crystal  space group  system  method  average outward relaxation of the first-neighbor shell around the defect [Å]  largest displacement magnitude among host-lattice atoms [Å]
AlB5N6  R3  neutral N vacancy (site 1 of 4), 48-atom cell  GGA-PBEsol  0.142  0.163